Calculated properties

| Formula | Symmetry | System | Theory | Remark | Result |
|---|---|---|---|---|---|
| bare Mo(110) | - | band of the N-H stretch of NH bonded to two Mo and N (one mode per cell) at the reacting site after the step N2H4 → NHNH2* + H* (N2H4 dissociates at a bond to H), 1.1 nm² cell | r²SCAN+rVV10 | the product may have lower forms | average interatomic distance in the bonds that stretch 1.019 Å; Cartesian IFC between the bonded atoms in the bond direction 39.2 eV/Å² |
| pristine Ta(110) | - | C atom (in C6H14NSi; bonded to 3 H and C; one of 4 alike) of reacted SiH3(NiPr2) (split into C6H14NSi (on Ta) and 3 × H (on Ta)), coverage 0.81 per nm² | RPBE ΔSCF on r²SCAN+rVV10 geometries | its lab check passed, but had no case like this; other products may be lower; the hole is probably overscreened in this small cell; a charge-transfer final state, so the main line may lie higher | C 1s core-level binding energy relative to EF (calibrated against one experimental peak) 284.73 eV |
| monoclinic zirconium dioxide | - | defect pair of a missing oxygen atom and a silicon-for-zirconium substitution, charge -1, spin 1/2, on the O site with 3 Zr at a mean 2.09 Å, about C1 symmetry, nucleus: O with 3 Zr at 2.06 to 2.12 Å, 2.89 Å from the atom with the most spin | HSE06 | - | p contribution to the site's PAW-sphere spin magnetisation 0.015 electrons |
| HCOOH* → CHOH* + O* on Ir(211) with 1.6 hfac ligands per nm² preadsorbed | - | 1.82 nm² cell, hfac: hexafluoroacetylacetonate | harmonic transition-state theory on r²SCAN+rVV10//rev-vdW-DF2 | the same calculation in rev-vdW-DF2 missed its lab check on clean surfaces' barriers | log10 of the forward rate constant in s⁻¹ at 200 °C 1.6; log10 of the forward rate constant in s⁻¹ at 300 °C 3.4; log10 of the forward rate constant in s⁻¹ at 400 °C 4.7; log10 kb (s⁻¹ per site, unit coverages) at 300 °C 2.8 |
| cobalt (Co) | Fm-3m | freestanding 4-nm-thick (111)-oriented thin film, 20 atomic layers, 300 K, current along [1-21] | RPBE on rescaled PBEsol geometries | not checked against measurements; a lower magnetic state may have been missed | G_ball/W 63.8 G₀/nm; ballistic conductance normalised to cross-sectional area 1.21 ×10¹⁵ S/m²; ballistic conductance per area normalized to the bulk value 0.756; fraction of bulk conductivity at the same constant scattering time 0.792; relative contribution of the majority spin channel to the total ballistic conductance 39 % |
| O vacancy near the interface of an amorphous HfO2 layer on a WSe2 monolayer | - | 6.3 Å into the amorphous HfO2 from interface 1, total charge 0, reaction: among the atoms of the O vacancy + H2, a step that breaks Hf-O, Hf-O, Hf-O and Hf-H and forms Hf-H and Hf-O | r²SCAN+rVV10 | one path at one site in one model; a more direct path may be much lower; the start was held apart, and is no minimum; the H2 is bound to the site; a doubtful saddle; no saddle lies above both ends; the climb out of an intermediate well exceeds this barrier; more than one step, with one saddle converged; the start differs between HSE06 and r2SCAN; not checked against measurements | forward energy barrier 0.00 eV |
| the aqueous equilibrium [Pb(SO4)(H2O)3] + SO4²⁻ + H2O ⇌ [Pb(SO4)2(H2O)4]²⁻ | - | ligand, in any protonation state: sulfate | ωB97M-V/SMD//B3LYP-D4 with 12 explicit outer waters | this method missed its lab check; the method's mean absolute error on like measurements is 2.5 log units | decadic logarithm of the complexation constant at 25 °C 2.8; standard Gibbs free energy of reaction at 25 °C -16.1 kJ mol⁻¹ |
| (0001) surface of rhenium carrying 3.8 O per nm² on the terrace | - | etch step *ReO2 + *O → ReO3(g) (the Re is an adatom, and takes O from the terrace), 1.05 nm² cell | r²SCAN+rVV10 | - | zero-point correction to the activation barrier -0.03 eV |